Simulation summary

r2SCAN+D3(BJ) gives a Bi_Te center (next to 1 Hg and 3 Zn) in ZnHgSTe (P2) (1 in every 6 substituted) a ΔE_sub of 1.71 eV.
vdW-DF-C09 predicts that a La_Sr center in Sc2SrO4 (Cmcm) (1 in every 6 substituted) (remark: doubtful: it includes the strain energy of another functional's geometry) has a ΔE_sub of -0.12 eV.